crystal & space group & case & theory & mean isomer shift against CaSnO3 or SnO2 [mm/s] \\
\hline
Sn₂ZnPdBa & P4/nmm & recoil-free γ-ray resonance absorption by tin-119 & r²SCAN & 1.98 \\
Sn₄ZnRh₂ & R-3m & recoil-free γ-ray resonance absorption by tin-119 & r²SCAN & 1.88 \\
Y2Ru3Sn5 & Ibam & 119Sn Mössbauer spectrum & r²SCAN & 1.77 \\
Sn₃Y & Cmcm & recoil-free γ-ray resonance absorption by tin-119 & r²SCAN & 2.19 \\
Sn₄Au₃RhSr₂ & P-4m2 & recoil-free γ-ray resonance absorption by tin-119 & r²SCAN & 1.94 \\
Sn₆In₂Sr & Cmmm & recoil-free γ-ray resonance absorption by tin-119 & r²SCAN & 2.49 \\
Sn₄V₆Y & R-3m & recoil-free γ-ray resonance absorption by tin-119 & r²SCAN & 1.67 \\
Sn₅Ca & Cmmm & recoil-free γ-ray resonance absorption by tin-119 & r²SCAN & 2.50 \\
Sn₄PdRh₃Ca₂ & P-4m2 & recoil-free γ-ray resonance absorption by tin-119 & r²SCAN & 1.70 \\
Sn₂Ba₃P₄ & P2₁/c & recoil-free γ-ray resonance absorption by tin-119 & r²SCAN+rVV10 & 1.75 \\
Sn₆PbCe₂La & Cmmm & recoil-free γ-ray resonance absorption by tin-119 & r²SCAN & 2.31 \\
Sn₆Mn₆Nd & Immm & recoil-free γ-ray resonance absorption by tin-119 & r²SCAN & 1.94 \\
Sn₃AlNi₄La₂ & P-4m2 & recoil-free γ-ray resonance absorption by tin-119 & r²SCAN & 1.68 \\
Mg5Sn2 & Cmcm & 119Sn Mössbauer spectrum & r²SCAN & 2.02 \\
Sn₂ZnAu & R3m & recoil-free γ-ray resonance absorption by tin-119 & r²SCAN & 2.68 \\
Sn₃Ni₂Y₃ & Cmcm & recoil-free γ-ray resonance absorption by tin-119 & r²SCAN & 1.72 \\
Sn₆Ga₂Ba & P4/mmm & recoil-free γ-ray resonance absorption by tin-119 & r²SCAN & 2.80 \\
Sn₂AuAg & R3m & recoil-free γ-ray resonance absorption by tin-119 & r²SCAN & 2.37 \\
Sn₄Cu₄Tm₃ & Immm & recoil-free γ-ray resonance absorption by tin-119 & r²SCAN & 1.65 \\
Sn₆Ir₄La & I-42m & recoil-free γ-ray resonance absorption by tin-119 & r²SCAN & 1.73 \\
La2Pd3InSn4 & P-4m2 & 119Sn Mössbauer spectrum & r²SCAN & 1.78 \\
Y2Pd3AuSn4 & P-4m2 & 119Sn Mössbauer spectrum & r²SCAN & 1.65 \\
Sn₂AlCa₃ & Pnma & recoil-free γ-ray resonance absorption by tin-119 & r²SCAN & 1.87 \\
Sn₂FeY & P-1 & recoil-free γ-ray resonance absorption by tin-119 & r²SCAN & 1.88 \\